| Formula | Case | Method | CBM effective mass [m0] |
|---|---|---|---|
| calcite-type strontium carbonate | +3% uniaxial strain along [1-100] | r2SCAN meta-GGA | 0.66 |